Calculated properties

## Ba2Ta2O7 in Cmcm
r2SCAN results
density ρ: 7.64 g cm⁻³
E$_{hull}$ (compound itself excluded from the hull): 14 meV per atom
cohesive energy E$_c$: 6.92 eV per atom

## SrNi4O8 in R-3m, (0001) surface
r²SCAN+U results
specific surface energy: 0.82 J/m²

## Zr2CuGe4 in Cmcm, (111) surface
r2SCAN results
specific surface energy: 1.54 J/m²

## BiMg$_2$N in Imma, no. 74
HSE06 with spin-orbit coupling results
SOC-induced band gap narrowing (HSE06): 0.00 eV

## Mn$_2$VO$_7$P in Cm, no. 8
r²SCAN+U results
formation enthalpy: -2.41 eV per atom

## InAuI$_4$ in P2$_1$/m, no. 11
r²SCAN+rVV10 results
remark: the crystal is unstable
decomposition energy for loss of solid I: -0.29 eV per I atom

## La5Sn3 in P63/mcm
r2SCAN results
total magnetic moment per atom: 0.36 μB per atom

## WMnLi$_2$O$_6$ in R3, no. 146
r²SCAN+U results
maximum atomic magnetic moment μ$_{max}$: 2.53 Bohr magnetons
volume magnetization μ$_{0M}$: 0.00 T
E(lowest non-FM order) − E(FM): -2 meV per magnetic atom

## Fe$_7$Mn$_6$ in C2/m, no. 12
r2SCAN results
formation enthalpy: 0.10 eV per atom

## R-manganese dioxide
PBEsol+DMFT at 600 K results
proportion of states on the magnetic ions at the poorer edge of the DMFT band gap, defined as 0 if the gap is absent or set by a broad band: 63 %
mean persistent Mn moment (DMFT): 2.92 Bohr magnetons

## Y$_2$CSe (10$\bar{1}$4) surface in R$\bar{3}$m, no. 166
r2SCAN results
specific surface energy: 0.79 J/m²

## Li3CuB3O7 in P-1
r2SCAN results
formation enthalpy: -2.28 eV per atom